Calculated properties

compound & space group & method & result \\
\hline
Na$_{3}$N & Pnma & r²SCAN & absorptance averaged over the solar spectrum in the opaque limit 72 %; VLT (10 nm film) 52 %; hyperbolic window width 0.00 eV; mean ε2 over 800–2500 nm (interband only, no Drude term) 5.7 \\
HfZr$_{4}$N$_{5}$ & I4/m & r²SCAN & K$_{0}$ 267 GPa \\